First-principles data

DFT (r2SCAN) predicts that Bi substituting for Se ($\mathrm{Bi_{Se}}$) in trigonal Zn$_{3}$S$_{2}$Se (P3m1, No. 156) (site fraction 1/4) has an a-axis length of 3.885 Å, a lattice constant c of 9.697 Å, a doped-site bond distance d$_{avg}$, averaged over the 4 nearest neighbours of 2.609 Å and a change in average atomic volume of 2.687 %. SOGGA gives a neutral Ta vacancy defect ($\mathrm{Vac_{Ta}}$) (next to 4 Al, 4 Ru and 4 Ta) in tetragonal Ta$_{3}$Ru$_{2}$Al (P4/mmm, No. 123) (24 atoms per supercell) a N(E) within ~0.4 eV of E$_{F}$ of 0.707 states/eV per atom. DFT (r2SCAN) gives the (10-10) surface of Sc3PdAl3Si2 (P-62m) (22.8 Å film) a specific surface energy of 1.4 J/m2. PET-MAD-S 1.6 (machine-learned potential) predicts that Sn substituting for Ga ($\mathrm{Sn_{Ga}}$) (next to 4 Sb) in triclinic Ga$_{4}$Al$_{2}$AsSb$_{5}$ (P1, No. 1) (site fraction 1/12) has an energy of substitution of 0.7 eV. DFT-PBEsol predicts that the (100) surface of BaAuIn3 (I4mm) (4.7 Å film) has a work function of 3.6 eV. HISS predicts that the (101) surface of V8Ru (I4/mmm) (11.2 Å film) has a N(E) within ~0.2 eV of E$_{F}$ of 0.852 states/eV per atom. HSEsol predicts that the (11-20) surface of Co3PtNi2 (P3m1) (7.7 Å film) has a largest atomic spin magnetic moment of 2.305 Bohr magnetons. hybrid DFT (HSE06) predicts that hexagonal HfNi$_{3}$Ge$_{2}$ (P6$_{3}$/mmc, No. 194) has a calculated energy band gap of 0.0 eV. r2SCAN-L gives tetragonal BaIr$_{4}$Ge$_{6}$ (I$\bar{4}$2m, No. 121) a N(E) within ~0.4 eV of E$_{F}$ of 0.249 states/eV per atom. hybrid DFT (HSE06) predicts that the (001) surface of HfZr5In6 (Immm) (6.6 Å film) (remark: doubtful: it includes the strain energy of another functional's geometry) has a specific surface energy of 1.4 J/m2. DFT (r2SCAN) gives a neutral Zn vacancy defect ($\mathrm{Vac_{Zn}}$) in hexagonal BaPtZn (P6$_{3}$/mmc, No. 194) (24 atoms per supercell) an average nearest-neighbor outward relaxation at the defect site of 0.184 Å and a largest atomic shift in the host crystal of 0.184 Å. hybrid DFT (HSE06) predicts that In substituting for Sb in Sc10Sn3Sb3 (P31m) (1 in 9) has an energy of substitution of 1.2 eV. DFT-PBEsol predicts that the (001) surface of TaNO (C2/m) (6.4 Å film) has an EA of 4.2 eV. DFT (r2SCAN) predicts that a neutral Mg vacancy defect ($\mathrm{Vac_{Mg}}$) (next to 3 Se and 1 Te) in triclinic Mg$_{2}$Hg$_{4}$Se$_{3}$Te$_{3}$ (P1, No. 1) (36 atoms per supercell) has an average nearest-neighbor outward relaxation at the defect site of -0.144 Å and a largest atomic shift in the host crystal of 0.321 Å. r2SCAN+rVV10 predicts that tetragonal BaCoSi(100) (P4/nmm, No. 129) (t$_{film}$ = 7.8 Å) (remark: doubtful: it includes the strain energy of another functional's geometry) has a specific surface energy of 1.1 J/m2. hybrid DFT (HSE06) predicts that tetragonal HfMnAu$_{4}$ (P4/mmm, No. 123) has a calculated energy band gap of 0.0 eV.